DFT results

formula; space group; case; functional; remark; result
gaseous Ti(SiH3)4; -; name: tetrakis(silyl)titanium; ωB97X-D3(BJ); -; zero-point energy correction 2.568 eV
an O vacancy with added H near the interface of amorphous HfO2 on amorphous InGaZnO4; -; 1.0 Å into the amorphous InGaZnO4 from interface 1; HISS; "one site in one model; one charge is only metastable; the glass itself may hold the carrier; the passivant doesn't stay bonded at the defect; includes a wider rearrangement of the stack; its depth differs with its charge; the same calculation in HSE06 missed its lab check"; "defect level (+3/+1) above E_V of a-InGaZnO4 3.93 eV; defect level (+1/-1) above E_V of a-InGaZnO4 4.32 eV"
polar orthorhombic (Pca21) HfO2 with Gd on 3.12% of the cation sites and Ta on 3.12% of the cation sites; -; stress-free, one SQS (Hf30GdTaO64), homogeneous switching, polar layers become spacers and spacers become polar; r2SCAN+rVV10; -; "mean anion shift relative to the cation sublattice 0.573 Å; effective charge of an anion over its travel -1.95 e"
antipolar orthorhombic (Pbca) HfO2 with Ti on 6.25% of the cation sites; -; stress-free, one quasi-random Hf30Ti2O64 cell; r2SCAN+rVV10; not checked against measurements; "shortest pseudocubic lattice parameter 4.972 Å; intermediate edge length of the pseudocubic cell 5.033 Å; longest edge of the pseudocubic cell 5.204 Å"
wet-etch step in which aqueous HF2⁻ and NH4⁺ together break the Si-Ge bond of the SiGe model Si(GeH3)(OH)2-GeH3; -; associative mechanism, 3 additional explicit waters, preformed etchant complex at 1 mol/L; ωB97M-V/SMD//B3LYP-D4; "this method missed its lab check; ωB97M-V's barriers for Ge and SiGe are far above those from measured etch rates"; "activation free energy at 25 °C (largest rise from the reactants or any earlier minimum) 42.3 kJ/mol; log10 k (Eyring, per bond, k in s⁻¹, 25 °C, 1 M preassociated etchant) 5.4"
bond cleavage in C2H5* yielding CH3* and CH2* on a hexagonal MoSi2(10-11) surface terminated by Si atoms; -; -; RPBE//rev-vdW-DF2; not checked against measurements; reaction energy with each species adsorbed separately -0.20 eV
La3Li4Ge4; Immm; structure optimized with r2SCAN, axes chosen so that c > b > a; GGA-PBEsol; -; "ρ₀λ product along a (constant mean free path approximation) 24.0 ×10⁻¹⁶ Ω m²; ρ₀λ product along b (constant mean free path approximation) 54.1 ×10⁻¹⁶ Ω m²; resistivity–mean free path product for transport along c, constant-λ approximation 39.4 ×10⁻¹⁶ Ω m²; product of bulk resistivity and electron mean free path ρ_0λ (constant λ, conductivity averaged over directions) 35.1 ×10⁻¹⁶ Ω m²"
gas-phase reaction B(OiPr)3 + H2S → B(OiPr)2(SH) + iPrOH; -; -; ωB97M(2)//PBE0-D3(BJ); not checked against measurements; reaction enthalpy ΔH_r at T = 298 K 69.4 kJ/mol
CO on the (110) surface of molybdenum; -; -; detailed balance with unit sticking on rev-vdW-DF2; this method missed its lab check on binding energies; "log10 k_des(200 °C) in s⁻¹ -4.7; log10 k_des(300 °C) in s⁻¹ -1.1; log10 k_des(400 °C) in s⁻¹ 1.4"
gas-phase dissociative ionization e⁻ + AlCl(NMe3) → AlCl⁺ + NMe3 + 2 e⁻; -; -; r2SCAN-D4//ωB97X-D3(BJ); not checked against measurements; thermodynamic threshold energy at 0 K 9.64 eV
hydroxylated m-ZrO2(-111) slab carrying 4.5 bridging OH per nm²; -; "reaction C4H12NOSi* + H* → C4H13NOSi at a full inhibitor layer of bis(dimethylamino)dimethylsilane (bound by SiMe2(NMe2)2 + H* → SiC4H12N* + C2H7N; 2.3 per nm²), lateral cell area: 1.33 nm²"; transition-state theory on ωB97M-V//r2SCAN+rVV10; r2SCAN+rVV10 missed its lab check on layers' densities and losses; "Arrhenius activation energy in the forward direction at 250 °C 0.78 eV; log10 of the forward rate coefficient in s⁻¹ at 250 °C 5.2; log10 of the backward rate constant (s⁻¹) at 250 °C 12.5; Arrhenius activation energy for product desorption into the gas phase at 250 °C 1.83 eV; decadic logarithm of the rate constant for release of the gaseous product from the surface in s⁻¹ at 250 °C 2.7"
one Ga atom on free-standing pristine monolayer 1T-ZrS2; -; -; rev-vdW-DF2 on r2SCAN+rVV10 geometries; "the same calculation in r2SCAN+rVV10 missed its lab check; may not be converged"; transition-state energy for penetration relative to the free atom 1.65 eV
gas-phase reaction GeCl3(OtBu) → GeCl2(OtBu) + Cl; -; -; ωB97M(2)//PBE0-D3(BJ); -; bond dissociation energy at 298 K (as an enthalpy) 382.0 kJ/mol
the gas-phase dissociation AlH(OH)2⁺ → Al(OH)2⁺ + H; -; -; ωB97M-V//ωB97X-D3(BJ); "not checked against measurements; a structure keeps a stray imaginary mode"; 0 K dissociation energy 0.17 eV
Ag(100) slab, initially bare, with Cl surface coverage of 18.1 atoms per square nanometre; -; lateral cell area of 1.33 nm²; r2SCAN+rVV10; "a rebuilt layer, which a real surface needn't reach; from a provisional projection"; "mean ICOHP of the intact Ag–Ag back bonds before modification, for surface Ag bonded to 2 Cl of the added atoms -0.61 eV; average back-bond ICOHP to Ag after surface modification (unbroken bonds, surface Ag with 2 added Cl) -0.59 eV"
low-density non-crystalline InGaZnO4 (mass density 5.24 g/cm³); -; In atom (bonded to 5 O at 2.03 to 2.35 Å), pristine structure from quench run 2; LAK on r2SCAN geometries; "such values missed their lab check, which had only other elements; a learned potential made the glass"; quadrupole coupling constant C_Q of ¹¹⁵In -238 MHz
one Pb atom on free-standing monolayer 1H-WS2 with two neighbouring empty S columns; -; -; RPBE on r2SCAN+rVV10 geometries; not checked against measurements; through-plane migration barrier across the sheet from the landing site 5.02 eV
bcc W(110) / 4 atomic planes of bcc Ta(110) / hcp Ru(0001) junction; -; written from the bottom layer up, lattice-matched with 5:5:6 surface cells, strains up to 2.7%, close-packed rows misoriented by 0° at the lower interface and 19° at the upper; r²SCAN; an idealized interface; "interface distance d_int between Ta and the bottom W 2.27 Å; minimum W-Ta distance between the bottom W layer and the Ta layer 2.79 Å"
sapphire (Al2O3); -; pair made of carbon on the oxygen site and chlorine on the oxygen site, charge +1, atom: Cl with 1 C at 1.99 Å, 3 Al at 2.16 to 2.27 Å and 1 O at 2.58 Å, part of the defect; HSE06 ΔSCF on r2SCAN geometries; such values missed their lab check, which had only other elements; ΔE_B(Cl 2p) relative to Cl_O (q = +1) 0.52 eV
a regular Si-N bond near the interface of Si2N2O on Si(001); -; 2.2 Å into the amorphous Si2N2O from interface 1, total charge 0, reaction: Si-N + H2 → Si-H + H-N; r2SCAN+rVV10; "one path at one site in one model; not checked against measurements"; "formation energy of the initial state from the neutral site and gas-phase H2 0.65 eV; ΔE_TS vs. neutral site + H2(g) 1.49 eV; final-state energy relative to the isolated neutral site and gas-phase H2 -0.17 eV"
asymmetric 46.4° grain boundary (12 -11 5)/(16 -3 -5) (Σ29) in bcc W; -; -; r²SCAN; -; largest interstitial void radius (void center to nearest nucleus) 2.29 Å
a-InGaZnO (In:Ga:Zn = 2:1:3); -; "In atom (neighbours O at 2.08, 2.12, 2.19, 2.29 and 2.40 Å; nearest metal Zn at 3.35 Å; 4.86 Å from the defect) at an O vacancy (charge +1; the missing O was bonded to 1 Ga and 3 Zn; nearest metals Ga at 1.8 Å, Zn at 1.9 Å, Zn at 2.4 Å, Zn at 2.4 Å and Zn at 3.3 Å)"; r²SCAN; "not checked against measurements; a learned potential made the glass; it may ionize in a larger cell; this method's Ga and In couplings were 30 to 70% too small in two measured radicals; the isotropic part lacks core polarization; this form is never the stable one in HSE06"; "A_iso(¹¹⁵In) 103 MHz; principal value of A(¹¹⁵In) with the smallest magnitude 100 MHz; ¹¹⁵In A-tensor principal value (middle by absolute value) 100 MHz; strongest principal hyperfine coupling to the indium-115 nucleus 108 MHz"
CH2CHCH2-covered Pt(111); -; simulation cell of 1.29 nm² in the surface plane; RPBE//rev-vdW-DF2; -; "adsorbate formation energy averaged over the layer, 0.8 nm⁻², with chemical potentials set by CH4(g) and H2(g) 2.94 eV; adsorbate formation energy averaged over the layer, 1.6 nm⁻², with chemical potentials set by CH4(g) and H2(g) 3.02 eV; adsorbate formation energy averaged over the layer, 2.3 nm⁻², with chemical potentials set by CH4(g) and H2(g) 3.08 eV; adsorbate formation energy averaged over the layer, 3.1 nm⁻², with chemical potentials set by CH4(g) and H2(g) 3.18 eV; adsorbate formation energy averaged over the layer, 3.9 nm⁻², with chemical potentials set by CH4(g) and H2(g) 3.42 eV; adsorbate formation energy averaged over the layer, 4.7 nm⁻², with chemical potentials set by CH4(g) and H2(g) 3.78 eV"
(101)-oriented α-cristobalite SiO2 with a single-silanol surface concentration of 4.9 × 10¹⁴ cm⁻²; -; "Hf atom (in C3H11HfO6Ti; bonded to 4 O, and to 2 O of the surface) of the adsorbed product of the step Hf-O-H* + Ti(OMe)4 → Hf-O-Ti(OMe)3* + MeOH (earlier: HfCl4 binds at O-H and loses Cl as HCl, then H2O replaces the grafted group's Cl with OH, releasing HCl (three times)), adsorbed at a surface density of 0.61 × 10¹⁴ per cm²"; r2SCAN ΔSCF on r2SCAN+rVV10 geometries; "its lab check passed, but had no case like this; its calibration, in a metal, may not carry over; the product may have lower forms; less sure for a transition metal in a compound"; Hf 4f7/2 core-electron binding energy (CEBE) from the adsorbate-free substrate's vacuum level on a scale anchored to one measured line 22.47 eV